Computed values

| Formula | System | Method | Remark | Shortest bond from adsorbate Si to surface Ru [angstrom] | Shortest bond from adsorbate Cl to surface Ru [angstrom] | Largest Δd(Si-Cl) on adsorption [angstrom] |
|---|---|---|---|---|---|---|
| Ru(0001) with adsorbed SiCl2 and no other surface species or termination layer | coverage 0.99 per nm², intact | r²SCAN+rVV10 | at best metastable, as a reacted form is lower in r2SCAN+rVV10 | 2.34 | 2.50 | 0.136 |